diffusion Monte Carlo on cohesion (with LDA's fixed nodes, against r²SCAN+rVV10) predicts that BaFSe (#12) has a cohesive energy correction ΔE_coh from diffusion quantum Monte Carlo of -0.19 eV atom⁻¹.
r²SCAN+rVV10 gives the (010) surface plane of Hg4SeTe3 (#31) a γ_surf of 0.2 J/m^2.
r2SCAN gives Li9NS3 (#221) a theoretical energy band gap of 3.0 eV.
r2SCAN gives B2CaIr3 (#191) a magnetic moment of 0.0 μB/atom.